Compound  System  Theory  Remark  Result
TS3 structure on the aqueous-phase pathway for Al–N scission of AlF₂(H₂O)-NHAl(OH)₂(H₂O) (a molecular model of AlN) by the HF₂⁻ anion  3 further explicit waters, etchant at 1 mol/L, a path on which the metal first binds the new group; at this point: Al-N breaks  ωB97M-V/SMD//B3LYP-D4  -  Al–N(leaving group) Wiberg bond index 0.10; q_IAO(central Al) 1.55 e; IAO atomic charge on the departing N atom -1.06 e
reaction TiCpCl3* → Ti(cyclo[CCHCHCHCH])Cl3* + H* on Al-terminated γ-TiAl(110) precovered with 3.7 CH3CH(CH2)CH3 per nm²  1.37 nm² cell  r2SCAN+rVV10//rev-vdW-DF2  the same calculation in rev-vdW-DF2 missed its lab check on clean surfaces' barriers; the surface itself rearranges; the energy of spin polarization is rev-vdW-DF2's; the layer rearranges into a higher form than its reference, and a lower one may exist; may include a further rebuilding of the surface; the slab's lower magnetic state isn't used  E_a from the adsorbed reactant 1.87 eV; E_a,app (from the gas-phase reactant) 1.33 eV
initially bare TiN(100), then modified (added O: 22.4 per nm²)  recoil ejection of O from the surface, kick along the outward normal to the O atom, which has 2 O-Ti bonds to the surface and is outermost, 0.71 nm² cell at 0 K, one trajectory after a recoil of 9.905 eV  r2SCAN molecular dynamics  -  height gained by the oxygen atom after 5.1 fs 0.54 Å; height gained by the oxygen atom after 11.27 fs 1.06 Å; height gained by the oxygen atom after 18.16 fs 1.50 Å; height gained by the oxygen atom after 28.89 fs 2.03 Å; height gained by the oxygen atom after 42.97 fs 2.56 Å; height gained by the oxygen atom after 59.72 fs 3.06 Å
S on C's site with added H near the interface of SiO2 on 4H-SiC(11-20)  2.2 Å into the 4H-SiC from interface 1  HSE06  one site in one model; this method missed its lab check  thermodynamic transition level ε(+1/-1) relative to the 4H-SiC valence band maximum 2.89 eV